WOCl₄ on clean RuAl(110), molecular adsorbate, areal density 1.00 nm⁻² | r2SCAN+rVV10 (remark: at best metastable, as a reacted form is lower in r2SCAN+rVV10) | net Bader charge of the adsorbate -1.48 e | work function change upon adsorption 0.59 eV
Mg–Lu pair (neutral atoms, isolated), energetically most favorable electronic state identified | scalar-relativistic r2SCAN | HOMO energy at 1.2 Å -3.18 eV | HOMO energy at 1.3 Å -2.85 eV | HOMO energy at 1.4 Å -3.42 eV | HOMO energy at 1.5 Å -3.48 eV | HOMO energy at 1.6 Å -3.53 eV | HOMO energy at 1.8 Å -3.60 eV
Mg–Ca pair (neutral atoms, isolated), lowest unrestricted SCF solution located | scalar-relativistic PBE0 (remark: unlike r2SCAN's) | number of spin-up minus spin-down electrons with the atoms 0.125 Å apart 0.00 | number of spin-up minus spin-down electrons with the atoms 0.8 Å apart 2 | number of spin-up minus spin-down electrons with the atoms 0.9 Å apart 2 | number of spin-up minus spin-down electrons with the atoms 1 Å apart 2 | number of spin-up minus spin-down electrons with the atoms 2.2 Å apart 2 | number of spin-up minus spin-down electrons with the atoms 2.8 Å apart 0.00
amorphous HfO₂ with 6.7 OH/nm², reaction HfCl4 → HfCl3* + Cl* at a full inhibitor layer of butanethiol (bound by BuSH + OH* → C4H9S* + H2O; 3.3 per nm²), less one molecule per cell,, 10 Pa gas pressure, 1.19 nm² cell | transition-state theory on r2SCAN+rVV10 (remark: not checked against measurements; one patch of a glass that a learned potential made; with estimated vibrations) | log10(A / s⁻¹) for the reaction from the adsorbed state at 250 °C 11.6 | log10 of the forward rate constant from the adsorbed state (s⁻¹) at 250 °C 3.9
3C-SiC (space group F-43m), B on Si's site | DFT-HSE06 (remark: may be too deep; not checked against measurements) | (0/1−) charge transition level above the VBM 0.41 eV | (0/1−) charge transition level below the CBM 1.82 eV [measured: SiC (3C, F-43m): defect level above the valence band = 735 meV, or 0.735 eV (for B, acceptor, cubic site, photoluminescence), defect level above the valence band = 0.3 eV (for B, acceptor, shallow level)]
SiBr₂I* dissociation to SiBrI* + Br* over the hexagonal MoSi₂(101̄1) surface with Si termination | optB88-vdW//rev-vdW-DF2 (remark: the same calculation in rev-vdW-DF2 missed its lab check; the surface itself rearranges) | reaction barrier measured from the adsorbed reactant 0.30 eV
bare amorphous InGaZnO4, surface Zn atom (bonded to 3 O, and to S of the adsorbate; 1.5 Å below the adsorbate-free surface's top heavy atom; one of 2 alike) beside reacted EtSH (split into C2H5S (on Zn) and H (on O)), coverage 0.86 per nm² | PBEsol ΔSCF on r2SCAN+rVV10 geometries (remark: its lab check passed, but had no case like this; one small patch, and a learned potential made the glass; other products may be lower) | Zn 2p3/2 core-level shift with respect to the substrate line 0.18 eV
vacuum-separated Hf₀.₅Zr₀.₅O₂ (011) slab containing 12 cation planes and constructed from the non-centrosymmetric orthorhombic structure (space group Pca2_1), polar c axis, layer-by-layer Hf/Zr ordering, OH⁻ and H⁺ adsorbed on the positive and negative faces respectively, each at 1 per 37 Å² | one-shot HSE06 on r2SCAN+rVV10 orbitals and geometries (remark: not checked against measurements) | surface energy σ (mean of both faces, relative to the crystal and free H2O at 0 K) 1.09 J m-2 | energy with respect to the bulk monoclinic (P21/c) phase and isolated H₂O at 0 K 277.8 meV per cation | polymorph energy of the bulk from which the slab was cut, measured from the monoclinic (P21/c) bulk 66.1 meV per cation
MgAl₂ (space group I4₁/amd, #141) | TASK (remark: not checked against measurements) | Fermi surface area (both spin channels included) 36.1 Å⁻² | average Fermi velocity 12.0 ×10⁵ m/s | N(EF) 0.358 states/(eV atom)
alumina (Al₂O₃) (space group R3̄c, #167), corundum structure, uniaxial tension along [101̄0], all other stress components relaxed | DFT-PBEsol | σ_true at 1% tensile strain 3.87 GPa | σ_true at 2.5% tensile strain 9.32 GPa | σ_true at 5% tensile strain 17.2 GPa | σ_true at 7.5% tensile strain 23.6 GPa | σ_true at 10% tensile strain 27.8 GPa | σ_true at 11.5% tensile strain 28.5 GPa
atomic H adsorbed on Al/Ni-terminated NiAl(110) precovered with 5.3 CH3 per nm², surface cell area 0.94 nm² | rev-vdW-DF2 | nearest surface Ni distance from adsorbate H 1.68 angstrom | nearest surface Al distance from adsorbate H 2.01 angstrom
N dangling bond (backed by two Si) near the interface of SiO2 on Si3N4 (model 2), z = 1.2 Å into amorphous Si₃N₄, with z = 0 at interface 2 | DFT-HSE06 (remark: one site in one model; this method missed its lab check) | effective electron correlation energy, U_eff, of the defect in charge state 0 1.45 eV
interstitial O in non-crystalline In-Zn oxide of metal ratio In:Zn = 5:1, at a site where it rests at charge 0 as a peroxide ion, with O bonded to In at 2.19 Å, In at 2.20 Å, In at 2.64 Å, and O bonded to In at 2.13 Å, In at 2.29 Å, Fermi level at the conduction band minimum, against ½O2 | HISS (remark: a learned potential made the glass; not checked against measurements, and a related check on crystals missed; one site in one model) | formation energy at charge -2 -0.75 eV
a-In–Ga–Zn–O with cation ratio In:Ga:Zn = 5:1:3, O atom (bonded to 1 In, 1 Ga and 1 Zn; 2.62 Å from the defect) at an O vacancy holding one H (charge -1; as H on metal; the missing O was bonded to 2 In, 1 Ga and 1 Zn; nearest metals Ga at 2.0 Å, In at 2.2 Å, In at 2.2 Å, Zn at 2.3 Å and In at 3.4 Å) | LAK on r2SCAN geometries (remark: such values missed their lab check; a learned potential made the glass; it may ionize in a larger cell; metals trap two of the electrons, and in HSE06 such forms are almost never as stable as charge +1) | ¹⁷O C_Q 4.77 MHz
the aqueous cleavage of the Si-N bond of Si(NH2)2F-NHSiH3 (a cluster model of silicon nitride) by OH⁻, no further explicit waters, etchant at 1 mol/L, associative path | LC-ωPBE-D3(BJ)/SMD//B3LYP-D4 (remark: this method missed its lab check; the change with temperature is unreliable; with so few waters the separated reactants lie too high, so the etchant seems too reactive; ωB97M-V's Si-N barriers are far below those from measured etch rates) | log₁₀(k_TST/s⁻¹) per bond (80 °C, [etchant] = 1 M) 1.4
palladium in place of an tantalum atom in amorphous Ta₂N, mean value over the sites sampled | PBEsol on r2SCAN geometries (remark: not checked against measurements; a learned potential made the glass; only 2 sites gave a value; sites were chosen for an easy hop of the host's atom) | activation barrier for a jump into an adjacent vacant Ta site 0.25 eV
Sb-doped Ta(110) with 0.25 ML Sb substituted in the surface layer | RPBE (remark: the added element's arrangement is assumed) | electron work function 4.02 eV
Rh₆Sn₅B₂ (space group P6̄2m, #189), r2SCAN-optimized geometry | LAK + Boltzmann transport with a constant relaxation time (remark: the same calculation in r2SCAN missed its lab check on Hall coefficients for a constant mean free path) | initial slope dρ_H/dB of the ordinary Hall resistivity for B ∥ a at 295 K (negative if electron-like) 1.82 ×10⁻¹⁰ m³/C | RH (ordinary, B → 0, B ∥ c, T = 295 K, negative if electron-like) -4.22 ×10⁻¹⁰ m³/C | ordinary Hall effect (OHE) coefficient averaged over orientations at 295 K (weak field, negative for electrons) -0.192 ×10⁻¹⁰ m³/C
Rh(111) with adsorbed CH₃N(CH)NH₂ | rev-vdW-DF2 | nearest surface Rh distance from adsorbate C 2.00 angstrom | nearest surface Rh distance from adsorbate N 2.09 angstrom | C–N bond distance in the adsorbate 1.48 angstrom | d_N–N of the adsorbed species 1.49 angstrom
nickel disilicide (NiSi₂) (space group Fm3̄m, #225), (331) surface, outer planes as cut: Si/Ni/Si/Si at depths of 0.0/0.3/0.6/1.2 Å | r2SCAN+rVV10//rev-vdW-DF2 (remark: not checked against measurements) | surface energy σ 1.52 J m-2
zinc-blende-type GaN alloyed with Zn and Ta at cation fractions of 4.17% and 2.08%, respectively, zero pressure, one Ga₄₅Zn₂TaN₄₈ SQS | DFT-PBEsol (remark: not checked against measurements) | ΔE vs. wurtzite (B4) 20.2 meV per formula unit
interstitial H in non-crystalline In-Ga oxide of metal ratio In:Ga = 1:5, number of atoms: 180, sample index: 1 | DFT-HSE06 (remark: a learned potential made the glass; the activation energy is too high, to judge by measurements) | long-range diffusion barrier relative to the most stable site, q = +1 1.45 eV
silicon (Si) (space group Fd3̄m, #227), substitutional V on the Si site at the Lomer dislocation core, Burgers vector 1/2⟨110⟩, line along ⟨110⟩, glide plane (001), core structure: 5/7 ring, one defect per 15.4 Å of line | DFT-r2SCAN (remark: not checked against measurements; the crystal between the cell's cores is strongly sheared) | charge transition level ε(0/-1) in the bulk, relative to the VBM 0.10 eV
alpha-quartz silica, F_O defect, total magnetic moment 1 μB for q = 0 and 0 μB for q = -1, metastable configuration at q = -1 | DFT-r2SCAN (remark: one charge is never the lowest (negative U); such energies were too low in their lab check) | Franck-Condon photoionization energy for electron release from charge -1 2.95 eV | vertical emission energy for recombination of a valence band hole with the defect in charge state -1 3.66 eV
polar orthorhombic (Pca21) Hf0.5Zr0.5O2 with In on 12.5% of the cation sites and Ta on 12.5% of the cation sites, stress-free, one quasi-random Hf12Zr12In4Ta4O64 cell | DFT-HSE06 | mean static k value at fixed strain 23.8 | static dielectric tensor component ε11 at fixed strain, with 1 along the long axis a 20.1 | static dielectric constant along b at fixed strain 26.0 | polar-axis (c) static dielectric constant, strain-clamped 25.1
Al–Si pair (neutral atoms, isolated), lowest unrestricted SCF solution located | scalar-relativistic r2SCAN | number of spin-up minus spin-down electrons with the atoms 1.8 Å apart 1 | number of spin-up minus spin-down electrons with the atoms 2 Å apart 3 | number of spin-up minus spin-down electrons with the atoms 2.2 Å apart 3
Al–Rb pair (neutral atoms, isolated), zero of energy at infinitely separated atoms, lowest electronic state obtained | scalar-relativistic CCSD(T) (remark: not checked against measurements) | interatomic potential at 2 Å 3.819 eV | interatomic potential at 2.2 Å 2.046 eV | interatomic potential at 2.4 Å 0.994 eV | interatomic potential at 2.6 Å 0.382 eV | interatomic potential at 2.8 Å 0.060 eV
polar orthorhombic (Pca21) Hf0.5Zr0.5O2 with Sc on 3.12% of the cation sites and Ta on 3.12% of the cation sites, stress-free, one quasi-random Hf15Zr15ScTaO64 cell, uniform polarization reversal through the tetragonal structure | DFT-PBEsol (remark: the same calculation in r2SCAN+rVV10 missed its lab check; real films switch at far lower fields) | intrinsic Ec from the steepest slope of the path (forward) 14.1 MV/cm | theoretical intrinsic coercivity from the steepest slope of the polarization-reversal path, backward 14.4 MV/cm
cation-deficient wurtzite Zn₀.₆₇Mg₀.₃₃O with 2.08% of cation sites vacant to compensate Sn on 2.08% of cation sites, σ = 0, monodomain, single SQS configuration, Zn₃₀Mg₁₆SnO₄₈ | r2SCAN+rVV10 (remark: linear only in small strains; functionals disagree widely) | clamped-ion piezoelectric constant e33 -0.41 C/m² | ionic contribution to the piezoelectric coefficient e33 2.81 C/m²
a-In–Ga–Zn–O with cation ratio In:Ga:Zn = 2:1:1, O atom (bonded to 3 In and 1 Ga at 2.01 to 2.27 Å), defect-free, melt-quenched sample 4 | LAK on r2SCAN geometries (remark: such values missed their lab check; a learned potential made the glass; the sign means little, as η is near 1) | ¹⁷O C_Q -1.95 MHz
dissociation of adsorbed Sc(C₂H₅)Br₂ into adsorbed Sc(C₂H₄)Br₂ and H on the Al/Sc-terminated Al₃Sc(111) surface | rev-vdW-DF2 (remark: the barrier may be too low, as DFT didn't follow the whole path) | r(C···H) of the scissile bond in the transition structure 1.65 angstrom | absolute value of the transition-state imaginary frequency, frozen slab 779 cm-1 | net adsorbate charge at the transition state from Bader analysis -0.61 e | zero-point energy contribution to the forward activation barrier -0.15 eV
indium phosphide (InP), O_P defect, charge 0, spin 1/2, about Td symmetry, nucleus: O with 4 In at 2.30 to 2.32 Å, part of the defect and with the most spin | DFT-HSE06 | isotropic part of the ¹⁷O hyperfine tensor -355 MHz | ¹⁷O dipolar hyperfine coupling T (A∥ = a_iso + 2T) 0.00 MHz | ¹⁷O quadrupole coupling constant 0.00 MHz | spin density integrated over the atom's Voronoi cell 0.094 electrons | s-orbital spin population in the atom's PAW sphere 0.037 electrons | net p-electron spin within the atom's projector augmented-wave sphere -0.033 electrons